Calculated properties

ScRh3 [Pm-3m]
functional: r2SCAN
mean force-constant self-term for Sc: 118 N/m
mean force-constant self-term for Rh: 146 N/m